B_{i} migration in C1 Zr1 in No. 225 (at the highest saddle for diffusion in three dimensions, B next to 2 C) was studied in r2SCAN, where its d_min(B-C) equals 1.48 Å, its d(B–nearest ideal C site) equals 1.66 Å and its jump length of B equals 2.05 Å. gaseous BMe2(acac) (name: (acetylacetonato)dimethylborane) was studied in ωB97X-D3(BJ), where its center-to-ligand d_min(B–C) equals 1.595 Å, its center-to-ligand d_max(B–C) equals 1.606 Å, its boron–oxygen distance (centre to ligand) equals 1.561 Å, its θ(C–B–C) equals 118 deg, its angle subtended at B by C and O equals 108 deg and its θ(O–B–O) equals 105 deg.